Calculated properties

compound  space group  system  measured  functional  remark  result
molybdenum(VI) oxide  P6_3  -1.2% biaxial strain in the (10-10) plane  unstrained MoO3 (Pnma): static permittivity = 17 (at 1 kHz)  GGA-PBEsol  -  ε_s 20.2
CSe2TaV  P3m1  on the lattice of TaNbCSe2  -  rVV10  -  electronic DOS in a window of about ±0.2 eV centered on the Fermi energy 0.295 states/eV per atom
Ag2CaCl6Pb  R3  -  -  DD-RSH-CAM  -  computed lowest direct bandgap 6.215 eV
LiAgPbF6  P312  -  -  r²SCAN  doubtful  direction-averaged optical dielectric constant 2.673; polarization-averaged long-wavelength refractive index 1.635
GaInNa2Se4  I-42m  -  -  r²SCAN  -  enthalpy of formation -0.96 eV per atom
AsSb5Sr2  Cm  -  -  r²SCAN  -  mass per unit volume 5.426 g/cm^3; average nearest-neighbor distance ⟨d_NN⟩ 2.869 angstrom; a-axis length 12.76 angstrom; unit-cell edge length b 8.645 angstrom; c-axis lattice parameter 5.185 angstrom; angle between the a and c axes of the conventional cell 113.2 degrees
InLiSeSnTe3  P1  -  -  GGA-PBEsol  without LO-TO splitting  ω_max(Γ) 328 1/cm
Al4As3InN2  R3m  on the lattice of InAl4N2P3  -  GGA-PBEsol  -  lowest optical-branch frequency at the BZ center (negative for an imaginary mode) 30.76 1/cm